Crystal; Symmetry; Functional; Result
SrAg2P4O12; P4/nbm; r2SCAN; "mean Bader atomic volume of silver 19.1 Å3; mean Bader atomic volume of strontium 16.3 Å3; mean Bader atomic volume of phosphorus 2.9 Å3; mean Bader atomic volume of oxygen 15.1 Å3"
ordered Mg0.5Cd0.5Te; Pmn21; r2SCAN+rVV10; "shear modulus μ 12.8 GPa; tensile modulus 34.8 GPa; Poisson's ratio 0.36; density ρ 4.79 g/cm^3; bulk modulus 40.3 GPa; elastic anisotropy (universal index) 0.23"
Y5Sb4S; Immm; r2SCAN+rVV10; "imaginary dielectric function ε_2 (interband only) at 0.5 eV 5.6; imaginary dielectric function ε_2 (interband only) at 0.75 eV 2.5; imaginary dielectric function ε_2 (interband only) at 1 eV 3.1; imaginary dielectric function ε_2 (interband only) at 1.25 eV 5.9; imaginary dielectric function ε_2 (interband only) at 1.5 eV 7.1; imaginary dielectric function ε_2 (interband only) at 2 eV 10"
Sn5SbTe4; I4/m; r2SCAN+rVV10; "principal EFG component V_zz at the Sb site 7.40 ×10²¹ V/m²; η_Q(Sb) 0.00; magnitude of the Sb quadrupole coupling constant 97.1 MHz; maximum antimony nuclear quadrupole resonance (NQR) frequency 29.1 MHz; principal EFG component V_zz at the Te site 2.56 ×10²¹ V/m²; η_Q(Te) 0.71"
AuSiAs; C2; r2SCAN with spin–orbit coupling; "spin-orbit-induced spin splitting in the valence band 37 meV; conduction-band spin splitting Δ_c 45 meV"
CoCr2TiO6; R3; r2SCAN+U; "mean Bader atomic volume of cobalt 9.1 Å3; mean Bader atomic volume of chromium 7.7 Å3; mean Bader atomic volume of titanium 6.9 Å3; mean Bader atomic volume of oxygen 11.4 Å3"
C7H14ClNO2; P21/m; r2SCAN+rVV10 shifted to the HSE06 gap; "photon energy hν at the 1 per micron onset of direct absorption 6.85 eV; theoretical energy difference ΔE (absorption onset minus band gap) 0.15 eV; photon energy hν at the 10 per micron onset of direct absorption 7.91 eV; α_direct at λ = 589 nm 0.00 per μm; theoretical maximum power conversion efficiency of a 0.5 μm thick solar cell from direct absorption 0.0 %"
Ca2PtRuO6; C2/m; r2SCAN; elastic stiffness C46 -22.8 GPa
BaCa4Zn5; P4/mmm; r2SCAN; "plasma frequency ω_p 4.73 eV; RMS Fermi velocity 6.00 ×10⁵ m/s; bulk resistivity × electron mean free path 14.9 ×10⁻¹⁶ Ω m²; smallest principal plasma frequency 3.51 eV; largest intraband plasma frequency 5.23 eV; product of bulk resistivity and mean free path (ρ_0λ) along the optimal axis 12.1 ×10⁻¹⁶ Ω m²"
YCo2CP; Cmcm; r2SCAN; ρλ figure of merit along the worst transport axis 30.1 ×10⁻¹⁶ Ω m²
Ti3Si; I4/mmm; r2SCAN; "Re(ε) at 633 nm 1.3; imaginary part of the relative permittivity at 633 nm 21"
NbFeB4; Pbam; r2SCAN; "maximum spin moment within an atomic sphere 0.98 μ_B; ΔE (lowest non-altermagnetic order minus lowest altermagnetic order) -15 meV per magnetic atom"
BaCuCrSe3; P21/m; r2SCAN; "principal EFG component V_zz at the Ba site -5.73 ×10²¹ V/m²; η_Q(Ba) 0.05; magnitude of the Ba quadrupole coupling constant 32.7 MHz; maximum barium nuclear quadrupole resonance (NQR) frequency 16.4 MHz; principal EFG component V_zz at the Cu site -0.94 ×10²¹ V/m²; η_Q(Cu) 0.85"
Ir2Zn3Sn2; P63/mmc; r2SCAN; "Re(ε) at 633 nm -0.74; imaginary part of the relative permittivity at 633 nm 9.5"
Pu2Cl3F; C2/m; r2SCAN+U; "2p-projected electron count per F site in the occupied bands 5.5; centroid of the occupied F 2p PDOS (E_F = 0) -8.18 eV"
TiFe6Ge6; P6/mmm; r2SCAN; "Re(ε) at 633 nm 4.1; imaginary part of the relative permittivity at 633 nm 26"